Computed values

Q: What does r²SCAN+rVV10 give for TiK₃S₄ in Pmm2?
A: The strongest IR peak position is 206 cm⁻¹, the maximum IR mode intensity is 1592 km/mol per formula unit, the total integrated infrared absorption intensity per unit volume is 14.99 km/mol per Å³, the fraction of the total IR intensity in the strongest line is 49 % and the ω_max(Γ) without LO-TO splitting is 493 cm⁻¹.

Task: estimate the r2SCAN result for Zn₂Li₅Cs₂Cl₁₁ in R3.
Answer: strongest IR peak position 195 cm⁻¹, maximum IR mode intensity 1133 km/mol per formula unit, total integrated infrared absorption intensity per unit volume 7.34 km/mol per Å³, fraction of the total IR intensity in the strongest line 28 % and ω_max(Γ) without LO-TO splitting 477 cm⁻¹

Task: estimate the r2SCAN result for Al2Si3O8F2 in P1.
Answer: strongest IR peak position 1101 cm⁻¹, maximum IR mode intensity 1092 km/mol per formula unit, total integrated infrared absorption intensity per unit volume 61.55 km/mol per Å³, fraction of the total IR intensity in the strongest line 10 % and ω_max(Γ) without LO-TO splitting 1224 cm⁻¹

Q: What does r²SCAN+rVV10 give for Cd2TeSe in R3m?
A: The strongest IR peak position is 149 cm⁻¹, the maximum IR mode intensity is 280 km/mol per formula unit, the total integrated infrared absorption intensity per unit volume is 4.57 km/mol per Å³, the fraction of the total IR intensity in the strongest line is 49 % and the ω_max(Γ) without LO-TO splitting is 177 cm⁻¹.

Q: What does PBE+U give for magnesium ferrite (MgFe₂O₄) in R3m?
A: The strongest IR peak position is 301 cm⁻¹, the maximum IR mode intensity is 1387 km/mol per formula unit, the total integrated infrared absorption intensity per unit volume is 74.72 km/mol per Å³, the fraction of the total IR intensity in the strongest line is 24 % and the ω_max(Γ) without LO-TO splitting is 639 cm⁻¹.

Q: What does r²SCAN+rVV10 give for CsRbO in Pnma?
A: The strongest IR peak position is 211 cm⁻¹, the maximum IR mode intensity is 448 km/mol per formula unit, the total integrated infrared absorption intensity per unit volume is 12.56 km/mol per Å³, the fraction of the total IR intensity in the strongest line is 39 % and the ω_max(Γ) without LO-TO splitting is 296 cm⁻¹.

Q: What does r²SCAN+rVV10 give for Cs2P4S11 in C2?
A: The strongest IR peak position is 693 cm⁻¹, the maximum IR mode intensity is 925 km/mol per formula unit, the total integrated infrared absorption intensity per unit volume is 11.65 km/mol per Å³, the fraction of the total IR intensity in the strongest line is 18 % and the ω_max(Γ) without LO-TO splitting is 709 cm⁻¹.

Task: estimate the r²SCAN+rVV10 result for potassium germanium chloride (KGeCl₃) in P2₁2₁2₁.
Answer: strongest IR peak position 248 cm⁻¹, maximum IR mode intensity 162 km/mol per formula unit, total integrated infrared absorption intensity per unit volume 6.16 km/mol per Å³, fraction of the total IR intensity in the strongest line 20 % and ω_max(Γ) without LO-TO splitting 311 cm⁻¹

Q: What does r²SCAN+rVV10 give for Ge-fresnoite (barium titanium germanate) in P4bm (remark: with a line 82% as strong at 292 cm⁻¹)?
A: The strongest IR peak position is 752 cm⁻¹.

Task: estimate the PBE+U result for KNiAlF6 in P312.
Answer: strongest IR peak position 540 cm⁻¹, maximum IR mode intensity 666 km/mol per formula unit, total integrated infrared absorption intensity per unit volume 15.19 km/mol per Å³ and ω_max(Γ) without LO-TO splitting 549 cm⁻¹

Task: estimate the PBE+U+D3 result for manganese(II) sulfate (MnSO₄) in I4̄2m.
Answer: strongest IR peak position 1049 cm⁻¹, maximum IR mode intensity 1914 km/mol per formula unit, total integrated infrared absorption intensity per unit volume 54.33 km/mol per Å³, fraction of the total IR intensity in the strongest line 51 % and ω_max(Γ) without LO-TO splitting 1049 cm⁻¹